Computed values

| compound | space group | system | theory | result |
|---|---|---|---|---|
| CaGe | I4_1/amd | - | r2SCAN meta-GGA | γ (most stable face and termination) 0.51 J/m²; work function Φ for the most stable facet and termination 2.14 eV |
| Cs2Zr7Ta2C6Bi4 | R-3 | - | r2SCAN meta-GGA | γ (most stable face and termination) 0.06 J/m²; work function Φ for the most stable facet and termination 0.79 eV |
| TaGaAl2 | I4/mmm | - | r2SCAN meta-GGA | γ (most stable face and termination) 1.55 J/m² |
| Sc11ThN12 | C2/m | - | r2SCAN meta-GGA | γ (most stable face and termination) 0.87 J/m²; work function Φ for the most stable facet and termination 1.61 eV |
| KLa4SiTe4 | R-3m | - | r2SCAN meta-GGA | γ (most stable face and termination) 0.40 J/m²; work function Φ for the most stable facet and termination 0.98 eV |
| BaLa9As8SeS | Pmmm | - | r2SCAN+rVV10 | γ (most stable face and termination) 0.44 J/m²; work function Φ for the most stable facet and termination 1.36 eV |
| Lu2RuAl | P4/mmm | - | r2SCAN meta-GGA | γ (most stable face and termination) 0.68 J/m²; work function Φ for the most stable facet and termination 2.93 eV |
| BaMn2Co4Ge2 | P4/mmm | - | r2SCAN meta-GGA | γ (most stable face and termination) 0.26 J/m²; work function Φ for the most stable facet and termination 1.29 eV |
| orthorhombic palladium monosilicide | - | element: Pd | r2SCAN meta-GGA | γ (most stable face and termination) 1.18 J/m²; work function Φ for the most stable facet and termination 4.80 eV; top-view Pd coverage of the most stable facet 50 % |
| copper(I) oxide | Pn-3m | - | r2SCAN+rVV10 | γ (most stable face and termination) 0.76 J/m²; work function Φ for the most stable facet and termination 5.24 eV |
| Sr4Hf5N9 | P21/m | - | r2SCAN meta-GGA | γ (most stable face and termination) 0.87 J/m² |
| Sc14ThN15 | I4/m | - | r2SCAN meta-GGA | γ (most stable face and termination) 0.92 J/m²; work function Φ for the most stable facet and termination 1.85 eV |
| Sn2Nb2O7 | C2/c | - | r2SCAN+rVV10 | γ (most stable face and termination) 0.76 J/m² |
| AlGe8 | C2/m | element: Al | r2SCAN meta-GGA | γ (most stable face and termination) 0.56 J/m²; work function Φ for the most stable facet and termination 3.57 eV; top-view Al coverage of the most stable facet 45 % |
| Y7ZnS5 | Cmcm | - | r2SCAN meta-GGA | γ (most stable face and termination) 0.84 J/m²; work function Φ for the most stable facet and termination 2.77 eV |
| Sc2SiTe | R-3m | - | r2SCAN meta-GGA | γ (most stable face and termination) 0.67 J/m²; work function Φ for the most stable facet and termination 4.26 eV; top-view Si coverage of the most stable facet 24 % |
| BaLa9Al2N8 | P4mm | - | r2SCAN meta-GGA | γ (most stable face and termination) 0.61 J/m²; work function Φ for the most stable facet and termination 2.10 eV |
| Ti13Si3B20 | P-6m2 | element: Si | r2SCAN meta-GGA | γ (most stable face and termination) 2.28 J/m²; work function Φ for the most stable facet and termination 4.99 eV; top-view Si coverage of the most stable facet 87 % |
| CsSc6Te8 | P-3 | - | r2SCAN meta-GGA | γ (most stable face and termination) 0.37 J/m²; work function Φ for the most stable facet and termination 3.38 eV |
| LaTa2Ru3 | P4/mmm | - | r2SCAN meta-GGA | γ (most stable face and termination) 0.83 J/m²; work function Φ for the most stable facet and termination 2.04 eV |
| Ba2Sr2Hf3Nb4O15 | P4/mmm | - | r2SCAN meta-GGA | γ (most stable face and termination) 1.06 J/m²; work function Φ for the most stable facet and termination 1.13 eV |
| LaY2O4 | R-3m | - | r2SCAN+rVV10 | γ (most stable face and termination) 1.21 J/m²; work function Φ for the most stable facet and termination 3.71 eV |
| Ba2Sc8Ni7Sb8S2 | P-4m2 | - | r2SCAN meta-GGA | γ (most stable face and termination) 0.24 J/m²; work function Φ for the most stable facet and termination 1.48 eV |
| BaSc8As4Se6 | P2/m | - | DFT (PBEsol) | γ (most stable face and termination) 0.47 J/m²; work function Φ for the most stable facet and termination 1.19 eV |
| Hf10Pt3B17 | Cmcm | element: Pt | r2SCAN meta-GGA | γ (most stable face and termination) 1.72 J/m²; work function Φ for the most stable facet and termination 4.91 eV; top-view Pt coverage of the most stable facet 73 % |
| Ba6Sr4La2Cu3O6N6 | Immm | - | DFT (PBEsol) | γ (most stable face and termination) 0.24 J/m² |
| Ca3NiP2 | Pnma | - | r2SCAN meta-GGA | γ (most stable face and termination) 0.64 J/m²; work function Φ for the most stable facet and termination 2.64 eV |
| Mo6RhGa | Pm-3 | element: Rh | r2SCAN meta-GGA | γ (most stable face and termination) 2.16 J/m²; work function Φ for the most stable facet and termination 4.69 eV |
| Sr3Al10Si2 | I4/mmm | - | r2SCAN meta-GGA | γ (most stable face and termination) 0.55 J/m²; work function Φ for the most stable facet and termination 1.75 eV |
| Pb8Bi9Te9 | C2/m | - | r2SCAN+rVV10 | γ (most stable face and termination) 0.21 J/m²; work function Φ for the most stable facet and termination 4.06 eV |
| Ac3AsS2 | I4/mmm | - | r2SCAN meta-GGA | γ (most stable face and termination) 0.57 J/m²; work function Φ for the most stable facet and termination 1.64 eV |
| Sr3Hf4N7 | P2_1/m | - | r2SCAN meta-GGA | γ (most stable face and termination) 0.87 J/m² |